{"formula": "MgHg2S2Se", "sg": "P3m1, #156", "xc": "PBE", "a-axis lattice constant [Å]": 4.253, "c-axis length [Å]": 10.31, "density [g/cm^3]": 5.849, "average nearest-neighbor distance [Å]": 2.550, "separation of the closest pair of atoms [Å]": 2.464}
{"formula": "Y2ScInN4", "sg": "I-4m2, #119", "case": "point defect C_{N} (next to 1 In, 2 Sc and 3 Y), substituted fraction x = 1/16", "xc": "PBE", "a-axis lattice constant [Å]": 4.812, "c-axis length [Å]": 9.453, "mean distance between the dopant and its 6 nearest neighbours [Å]": 2.403, "per-atom volume change ΔV/V0 [%]": 0.679}
{"formula": "gallium arsenide", "sg": "P3m1, #156", "case": "point defect Si_{Ga}, substituted fraction x = 1/18", "xc": "PBEsol", "a-axis lattice constant [Å]": 4.028, "c-axis length [Å]": 6.576, "mean distance between the dopant and its 4 nearest neighbours [Å]": 2.412, "per-atom volume change ΔV/V0 [%]": 0.456}
{"formula": "Li3Ag3Cl5Br", "sg": "P3m1, #156", "case": "point defect Cu_{Ag} (site 1 of 3), substituted fraction x = 1/9", "xc": "PBEsol", "a-axis lattice constant [Å]": 3.710, "c-axis length [Å]": 18.67, "mean distance between the dopant and its 6 nearest neighbours [Å]": 2.595, "per-atom volume change ΔV/V0 [%]": -1.261}
{"formula": "ThRhSi3", "sg": "I4mm, #107", "xc": "r²SCAN", "a-axis lattice constant [Å]": 4.261, "c-axis length [Å]": 9.667}
{"formula": "ordered W0.75Mo0.25B2", "sg": "P3m1, #156", "xc": "PBE", "a-axis lattice constant [Å]": 3.016, "c-axis length [Å]": 14.04}
{"formula": "ordered W0.5Mo0.5Te2", "sg": "Pmn21, #31", "xc": "PBE+D3(BJ)", "a-axis lattice constant [Å]": 3.477, "b [Å]": 6.290, "c-axis length [Å]": 13.31, "density [g/cm^3]": 9.012, "average nearest-neighbor distance [Å]": 2.731, "mean interlayer spacing ⟨d⟩ [Å]": 6.657}
{"formula": "ordered Ta0.5Nb0.5C", "sg": "P-6m2, #187", "case": "point defect B_{C} (next to 6 Ta), substituted fraction x = 1/16", "xc": "PBE", "a-axis lattice constant [Å]": 3.150, "c-axis length [Å]": 10.76, "mean distance between the dopant and its 6 nearest neighbours [Å]": 2.339, "per-atom volume change ΔV/V0 [%]": 0.629}
{"formula": "Ga3P3H2", "sg": "R3m", "case": "Ge substituting for P (site 3 of 3), 1 in 12", "xc": "PBE+D3(BJ)", "a-axis lattice constant [Å]": 3.863, "c-axis length [Å]": 32.58, "avg. dopant–NN distance [Å]": 1.542, "per-atom volume change ΔV/V0 [%]": 1.643}
{"formula": "ZnCdTe2 (zinc cadmium telluride)", "sg": "P-4m2, tetragonal", "case": "B dopant on a Zn site, site fraction 1/8", "xc": "LDA", "a-axis lattice constant [Å]": 4.351, "c-axis length [Å]": 6.239, "mean distance between the dopant and its 4 nearest neighbours [Å]": 2.344, "per-atom volume change ΔV/V0 [%]": -1.629}
{"formula": "WCrSi4", "sg": "C2/m, #12", "xc": "PBEsol", "a-axis lattice constant [Å]": 8.278, "b [Å]": 3.142, "c-axis length [Å]": 6.253}
{"formula": "Sn3PtS6Se2", "sg": "P1, #1", "xc": "PBE+D3(BJ)", "a-axis lattice constant [Å]": 3.683, "b [Å]": 6.373, "c-axis length [Å]": 11.81}
{"formula": "NaCrSe2", "sg": "R-3m, #166", "xc": "r²SCAN", "a-axis lattice constant [Å]": 3.760, "c-axis length [Å]": 20.30, "experimental value": "a = 3.708 Å (α-NaFeO2 type, hexagonal axes)"}
{"formula": "TiSn2S2Se4", "sg": "P3m1, #156", "case": "point defect Nb_{Sn} (next to 6 S), with 25% niobium", "xc": "PBE+D3(BJ)", "a-axis lattice constant [Å]": 3.613, "c-axis length [Å]": 17.69, "mean distance between the dopant and its 6 nearest neighbours [Å]": 2.524, "per-atom volume change ΔV/V0 [%]": -3.075}
{"formula": "ordered Zr0.5Ti0.5O2", "sg": "C2/m, #12", "xc": "PBEsol", "a-axis lattice constant [Å]": 10.87, "b [Å]": 3.911, "c-axis length [Å]": 7.715, "density [g/cm^3]": 4.394, "average nearest-neighbor distance [Å]": 1.952, "∠(a, c) of the conventional cell [°]": 110.6, "experimental value": "Zr0.5Ti0.5O2 (orthorhombic, Pbcn): density 5.15 g/cm³ (theoretical density from unit cell)"}
{"formula": "SnSi2Ge3", "sg": "P3m1, #156", "xc": "r²SCAN", "a-axis lattice constant [Å]": 4.053, "c-axis length [Å]": 9.975, "density [g/cm^3]": 4.596, "average nearest-neighbor distance [Å]": 2.433, "minimum interatomic distance excluding H atoms [Å]": 2.383}
{"formula": "Hf2ZrAl", "sg": "Pmm2", "case": "Sc substituting for Hf (next to 4 Al, 6 Hf and 2 Zr), 1 in 16", "xc": "r²SCAN", "a-axis lattice constant [Å]": 3.153, "b [Å]": 4.968, "c-axis length [Å]": 5.344, "mean distance between the dopant and its 12 nearest neighbours [Å]": 3.116, "per-atom volume change ΔV/V0 [%]": 0.237}
{"formula": "aluminum monoxycarbide", "sg": "P-6m2, #187", "case": "point defect Ti_{Al} (next to 3 C and 2 O), substituted fraction x = 1/16", "xc": "PBEsol", "a-axis lattice constant [Å]": 3.479, "c-axis length [Å]": 4.080, "mean distance between the dopant and its 5 nearest neighbours [Å]": 2.059, "per-atom volume change ΔV/V0 [%]": 1.104}
{"formula": "ordered Sn0.5Si0.5O2", "sg": "P-421m, #113", "xc": "r²SCAN", "a-axis lattice constant [Å]": 4.466, "c-axis length [Å]": 5.924}
{"formula": "InGaAl2P4", "sg": "P-42m", "case": "Pb substituting for In, 1 in 4", "xc": "PBE", "a-axis lattice constant [Å]": 5.644, "c-axis length [Å]": 5.627, "mean distance between the dopant and its 4 nearest neighbours [Å]": 2.689, "per-atom volume change ΔV/V0 [%]": 1.271}
{"formula": "VTaO4", "sg": "I-4m2", "xc": "PBEsol", "a-axis lattice constant [Å]": 3.873, "c-axis length [Å]": 9.657, "density [g/cm^3]": 6.784, "average nearest-neighbor distance [Å]": 1.975, "separation of the closest pair of atoms [Å]": 1.969}
{"formula": "Ti3Ta3Al2C4", "sg": "P3m1, #156", "case": "point defect Hf_{Ti} (site 3 of 3), substituted fraction x = 1/12", "xc": "r²SCAN", "a-axis lattice constant [Å]": 3.113, "c-axis length [Å]": 18.76, "mean distance between the dopant and its 3 nearest neighbours [Å]": 2.192, "per-atom volume change ΔV/V0 [%]": 0.780}
{"formula": "InGaS3", "sg": "R32", "xc": "PBE", "a-axis lattice constant [Å]": 6.450, "c-axis length [Å]": 17.30, "density [g/cm^3]": 4.487, "average nearest-neighbor distance [Å]": 2.511, "separation of the closest pair of atoms [Å]": 2.462}
{"formula": "CdI2-type hafnium disulfide", "case": "point defect Te_{S}, substituted fraction x = 1/18", "xc": "r²SCAN+D3(BJ)", "a-axis lattice constant [Å]": 3.638, "c-axis length [Å]": 6.002, "mean distance between the dopant and its 3 nearest neighbours [Å]": 2.853, "per-atom volume change ΔV/V0 [%]": 3.346}